According to r²SCAN+rVV10, diamond(100)-(2×1), with one H on each dimer atom, after adsorbing 1.0 O per nm² (1.01 nm² cell) (remark: a rebuilt layer, which a real surface needn't reach; from a provisional projection) has a mean ICOHP per O–C bond, added O with 2 C neighbours of -11.69 eV and a mean oxygen–carbon bond order (ICOBI) for added oxygen bound to 2 C of 0.94.